{"compound": "ordered Ge1.5Si1.5N4", "space_group": "C2", "system": "-3% uniaxial strain along [001]", "method": "PBEsol", "energy relative to the unstrained cell [meV/atom]": 5.894, "uniaxial stress, positive in tension [GPa]": -5.910}
{"compound": "tungsten ditelluride", "system": "isolated sheet, +1.5% biaxial strain in its plane", "method": "SevenNet-0 (machine-learned potential)", "energy relative to the unstrained cell [meV/atom]": 3.200, "mean in-plane stress, positive in tension [N/m]": 0.877}